DFT results

Task: estimate the r2SCAN on HSE06 geometries result for a zirconium-for-hafnium substitution next to a carbon-for-oxygen substitution (ZrHf–CO) in HfO₂ (hafnium oxide) in Pca2₁ (charge +1, spin 1/2, on the O site with 4 Hf at a mean 2.18 Å, about C1 symmetry, nucleus: Hf with 6 O at 2.02 to 2.35 Å and 1 C at 2.52 Å, 2.52 Å from the atom with the most spin) (remark: the electron may be partly the host's own; the isotropic part lacks core polarization).
Answer: A_iso(¹⁷⁷Hf) 26.2 MHz and ¹⁷⁷Hf anisotropic hyperfine parameter b (A∥ = a + 2b) 6.56 MHz